Computed values

Formula & Space group & Functional & Result \\
\hline
Fr6O2IBr & P-6m2 & r²SCAN+D3(BJ)-ATM & average high-frequency dielectric constant 3.435; zero-frequency electronic refractive index (directional average) 1.853 \\
Hf$_{2}$RuRh & P4/mmm, #123 & LDA+SOC & DOS near E$_{F}$ (about ±0.2 eV) 0.689 states/eV per atom; avg. Fermi velocity v$_{F}$ 4.029 10⁵ m/s \\